Simulation summary

RPBE//rev-vdW-DF2 predicts that the reaction MoO2I2* + H* → MoO2I* + HI* on Mo(111) (remark: this method puts whole depositions too far uphill; a bond is so stretched that an adsorbate may be little more than its pieces; a pose with a barely broken bond is lower) has a reaction energy (each species adsorbed separately) of 2.22 eV.

rev-vdW-DF2 predicts that O loss from MoO2Br2* to give MoOBr2* and O* on the Si-terminated (112) facet of tetragonal-phase MoSi2 already carrying 19.4 Mo adatoms per nm² (1.24 nm² of surface per periodic cell) (remark: the barrier may be far too high, as the path may not begin at the reactant's lowest pose) has a Mo-O distance in the transition state (breaking bond) of 2.71 Å, a magnitude of the transition state's imaginary frequency (rigid slab) of 145 cm-1, a net Bader charge on the adsorbate in the transition state of -2.17 e and a zero-point correction to the forward barrier of -0.03 eV.

optB86b-vdW on r2SCAN geometries gives vacancy-mediated migration of sodium in Ta2N (P-31m, trigonal) (Ta-site species + V_Ta pair, chemical-potential range cut off by elemental precipitation or spontaneous vacancies, stability against other compounds not imposed) (remark: the same calculation in r2SCAN missed its lab check; diffusion in real samples may be far faster) an activation energy of diffusion with equilibrium vacancies (Ta-rich) of 6.35 eV and an activation energy of diffusion with equilibrium vacancies (N-rich) of 4.80 eV.

RPBE//rev-vdW-DF2 gives the reaction Al(C2H5)2(CH3O)* → Al(C2H5)(CH3O)* + C2H5* on Al-terminated D0₂₃-ZrAl3(110) an activation barrier from the adsorbed reactant of 0.13 eV and an energy of the transition state relative to the gas-phase reactant of -0.72 eV.

transition-state theory on r2SCAN+rVV10 predicts that the etch step (*N)2(*NH)SiF + HF(g) + H2O(g) → (*N)(*NH)SiF2 + *NH + H2O(g) (HF breaking the Si-N back bond (to *N), with H2O as the proton's relay) on β-Si3N4(0001) with 6.0 F and 6.0 NH per nm² (1.50 nm² cell) (remark: this method missed its lab check on barriers) has a log10 of the rate constant of crossing the barrier in s⁻¹ (from the adsorbed state, 25 °C) of -9.1, a log10 of the rate constant of crossing the barrier in s⁻¹ (from the adsorbed state, 250 °C) of -0.8 and a log10 of the rate constant of crossing the barrier in s⁻¹ (from the adsorbed state, 600 °C) of 3.5.

RPBE on r2SCAN+rVV10 geometries gives the short-circuited TiN(111)/Pca2_1-Hf0.5Zr0.5O2(001)/TiN(111) heterostructure with each electrode terminated by its Ti plane (8 cation planes thick, ordered alloy, rock-salt TiN strained to fit the film, abrupt single-domain model, polarization counted from cubic fluorite, with Mo in place of the metal of the electrode's first plane at its top interface, at the bottom electrode) (remark: the same calculation in r2SCAN+rVV10 missed its lab check; includes any change in the interface's bonding) a change in the electron barrier on polarization switching (pointing away from the electrode minus toward it) of 0.53 eV.

DFT (r2SCAN) predicts that a Ga atom (with a share of the trapped electrons; neighbours O at 1.87, 1.88 and 1.93 Å; nearest metal Ga at 2.40 Å; 1.57 Å from the defect) at an O vacancy (charge 0; the missing O was bonded to 3 Ga; nearest metals Ga at 1.4 Å, Ga at 1.6 Å, Ga at 2.6 Å, Ga at 3.3 Å and Ga at 3.3 Å) in amorphous Ga-Zn-O with Ga:Zn = 5:1 (remark: a learned potential made the glass; includes a lasting rearrangement of the glass) has a gain of s electrons in the atom's sphere (relative to the same atom without the defect) of 0.09.

r2SCAN with half a core hole gives an O atom (neighbours Ga at 1.81 Å (which has 4 O), Zn at 1.90 Å (4 O), Zn at 1.92 Å (4 O)) in amorphous InGaZnO4 of low density (4.75 g/cm³) (defect-free, quenched sample 5, 1 eV broadening, energy scale calibrated to ZnO's measured peak) (remark: not checked against measurements; a learned potential made the glass) a peak cross-section of the O K-edge absorption (1st of 3 peaks) of 1.55 Mb, a peak cross-section of the O K-edge absorption (2nd of 3 peaks) of 0.45 Mb and a peak cross-section of the O K-edge absorption (3rd of 3 peaks) of 0.53 Mb.